Simulation summary

r2SCAN meta-GGA run on Au7Co (Fm-3m) (remark: not the ground state; doubtful) finished: G_VRH = 29.40 GPa, Young's modulus E in the Hill approximation = 82.89 GPa, νH = 0.410, isotropic aggregate VP = 3.312 km s⁻¹, polycrystalline shear wave velocity = 1.295 km s⁻¹, Debye temperature (elastic) = 169.9 K
r2SCAN meta-GGA run on Sc5C3N (P63mc) finished: G_VRH = 40.26 GPa, Young's modulus E in the Hill approximation = 109.1 GPa, elastic constant C11 = 181.2 GPa, elastic constant C12 = 111.8 GPa, elastic constant C13 = 90.48 GPa
SevenNet-0 (machine-learned potential) run on TiTaW4 (F-43m) finished: G_VRH = 53.61 GPa, Young's modulus E in the Hill approximation = 149.2 GPa, elastic constant C11 = 279.0 GPa, elastic constant C12 = 204.4 GPa, elastic constant C44 = 68.37 GPa, νH = 0.392
PET-MAD-S 1.6 (machine-learned potential) run on Pd5AuBi (P4/mmm) finished: G_VRH = 38.32 GPa, Young's modulus E in the Hill approximation = 104.9 GPa, elastic constant C11 = 166.6 GPa, elastic constant C12 = 111.4 GPa, elastic constant C13 = 119.0 GPa, elastic constant C33 = 170.9 GPa
PET-OMat-S (machine-learned potential) run on InGa5PSb5 (P3m1) finished: G_VRH = 25.81 GPa, Young's modulus E in the Hill approximation = 64.79 GPa, elastic constant C11 = 80.50 GPa, elastic constant C12 = 26.34 GPa, elastic constant C13 = 22.52 GPa, elastic constant C33 = 94.11 GPa
r²SCAN+rVV10 run on RuF2Cl2 (Cmmm) (remark: not the ground state) finished: G_VRH = 16.06 GPa, Young's modulus E in the Hill approximation = 40.17 GPa, largest single-site spin moment (m_max) = 1.536 Bohr magnetons, νH = 0.250
SevenNet-l3i5 (machine-learned potential) run on PbZn2O3 (Immm), on the lattice of BaZn2O3 finished: G_VRH = 30.87 GPa, Young's modulus E in the Hill approximation = 83.49 GPa, νH = 0.352, isotropic aggregate VP = 4.205 km s⁻¹, polycrystalline shear wave velocity = 2.008 km s⁻¹, Debye temperature (elastic) = 279.3 K
PET-OMat-S+D3(BJ) (machine-learned potential) run on BiGaCl6 (R-3) finished: G_VRH = 18.12 GPa, Young's modulus E in the Hill approximation = 45.41 GPa, elastic constant C11 = 52.22 GPa, elastic constant C12 = 12.90 GPa, elastic constant C13 = 22.65 GPa, elastic constant C33 = 57.04 GPa
PET-OMat-S (machine-learned potential) run on LuRu (Pm-3m), on the lattice of ScRu finished: G_VRH = 67.14 GPa, Young's modulus E in the Hill approximation = 180.7 GPa, elastic constant C11 = 312.1 GPa, elastic constant C12 = 136.5 GPa, elastic constant C44 = 56.06 GPa, νH = 0.346
MACE-MPA-0 (machine-learned potential) run on Ba4Al6O12Te (I-43m) finished: G_VRH = 39.54 GPa, Young's modulus E in the Hill approximation = 102.2 GPa, elastic constant C11 = 121.7 GPa, elastic constant C12 = 62.23 GPa, elastic constant C44 = 47.86 GPa, νH = 0.292
DFT-LDA run on SrNbF6 (Fm-3m) finished: G_VRH = 18.92 GPa, Young's modulus E in the Hill approximation = 51.95 GPa, elastic constant C11 = 187.0 GPa, elastic constant C12 = 8.93 GPa, elastic constant C44 = 0.98 GPa, νH = 0.373
MACE-MPA-0 (machine-learned potential) run on Ni2Pd (P2/m) finished: G_VRH = 67.82 GPa, Young's modulus E in the Hill approximation = 181.5 GPa, νH = 0.338, isotropic aggregate VP = 5.291 km s⁻¹, polycrystalline shear wave velocity = 2.618 km s⁻¹, Debye temperature (elastic) = 376.8 K
PET-OMat-S (machine-learned potential) run on VAg3 (Pm-3m) finished: G_VRH = 22.81 GPa, Young's modulus E in the Hill approximation = 63.41 GPa, elastic constant C11 = 107.0 GPa, elastic constant C12 = 90.74 GPa, elastic constant C44 = 44.04 GPa, νH = 0.390
PET-OMat-S+D3(BJ) (machine-learned potential) run on Mg2HgCdSe4 (P3) finished: G_VRH = 14.43 GPa, Young's modulus E in the Hill approximation = 39.41 GPa, highest zone-center phonon frequency of the computed cell = 306.7 cm⁻¹, relative energy E_rel (reference: P3m1 ordering) = 0.572 meV/atom, νH = 0.366, isotropic aggregate VP = 3.647 km s⁻¹
PET-OMat-S+D3(BJ) (machine-learned potential) run on Al2TeO6 (P-31m) finished: G_VRH = 163.8 GPa, Young's modulus E in the Hill approximation = 395.7 GPa, elastic constant C11 = 424.1 GPa, elastic constant C12 = 116.2 GPa, elastic constant C13 = 142.4 GPa, elastic constant C33 = 382.6 GPa
GFN1-xTB (tight binding) run on MoW3S7Te (P3m1) (remark: doubtful: it relaxed to a cell whose proportions differ from the given one's by over 8%) finished: G_VRH = 38.92 GPa, Young's modulus E in the Hill approximation = 97.57 GPa, elastic constant C11 = 200.5 GPa, elastic constant C12 = 27.60 GPa, elastic constant C13 = 16.30 GPa